When tetrakis(dimethylamido)hafnium adsorbed on a full inhibitor layer of pyridine (bound by pyridine → C5H4N* + H*; 2.0 per nm²), less one molecule per cell, on amorphous MoO3 with 4.1 OH per nm² (a model of molybdenum's native oxide) (1.46 nm² cell) is calculated with r²SCAN+rVV10 (remark: not checked against measurements; one patch of a glass that a learned potential made), the adsorption energy for molecular (undissociated) adsorption, negative if favorable is -1.38 eV. We ran r²SCAN+rVV10 on the reaction Ru(tmm)(CO)3 → Ru(tmm)(CO)2* + CO* (Ru(tmm)(CO)3 = tricarbonyl(trimethylenemethane)ruthenium) at a full inhibitor layer of (dimethylamino)trimethylsilane (bound by SiMe3(NMe2) → SiC5H14N* + H*; 2.7 per nm²), less one molecule per cell, on clean (111) face of CoSi<sub>2</sub> exposing a Si-Co-Si triple layer (A = 1.10 nm² per cell) (remark: not checked against measurements; the top may be a constrained point on the way into the layer) and found that its apparent barrier (transition state vs. separated reactants) is 0.32 eV and its ΔE<sub>TS</sub> = E<sub>TS</sub>(with inhibitor) − E<sub>TS</sub>(without inhibitor), best site on each surface is 2.32 eV.